{"compound": "the coincidence interface of RuAl(110) with O-terminated α-quartz SiO2(0001)", "system": "matched at 10:6 surface cells, rotated by 0°, SiO2 strained by 1.1% and -1%", "method": "r²SCAN", "remark": "an idealized interface; a lower structure may exist; the partner has distorted; the interface was relaxed in a higher electronic state", "shortest Al–O interatomic distance across the interface [Å]": 1.73, "shortest Al–Si interatomic distance across the interface [Å]": 2.64, "shortest Ru–O interatomic distance across the interface [Å]": 2.17, "shortest Ru–Si interatomic distance across the interface [Å]": 3.04}